Ti4Fe(1 0 1) slab (I4/m), 11.0 Å thick film by HSE06 → theoretical band gap 0.00 eV